Calculated properties

Calculations on Cu₂MgSiS₂Te₂ [C2] with r²SCAN yield a theoretical density of 4.540 g/cc, a mean nearest-neighbour (NN) spacing of 2.333 Å, a cell length a of 12.22 Å, a cell parameter along the b axis of 5.765 Å, a cell length c of 5.764 Å and a β (conventional cell) of 116.1 deg. Calculations on NbRuCu [I4mm] with r²SCAN yield a theoretical density of 9.806 g/cc, a mean nearest-neighbour (NN) spacing of 2.667 Å, a cell length a of 3.246 Å, a cell length c of 8.278 Å and an average distance from the Nb site to its 10 nearest neighbors of 2.693 Å. Calculations on Pt₂ZrS₄Se₂ [Cm] with r²SCAN+rVV10 yield a theoretical density of 6.571 g/cc, a mean nearest-neighbour (NN) spacing of 2.438 Å, a cell length a of 11.96 Å, a cell parameter along the b axis of 3.625 Å, a cell length c of 10.02 Å and a β (conventional cell) of 116.7 deg. Calculations on osbornite (TiN) (+0.5% biaxial strain in the (001) plane) with r²SCAN yield a theoretical density of 5.377 g/cc, a mean nearest-neighbour (NN) spacing of 2.112 Å, a shortest Ti–neighbor distance in the first coordination shell of 2.112 Å, a maximum first-shell bond length around titanium of 2.127 Å and an out-of-plane strain normal to (001) of -0.196 %. Experiment gives unstrained TiN (cubic, Fm-3m) a density of 5.4 g/cm³ (293 K).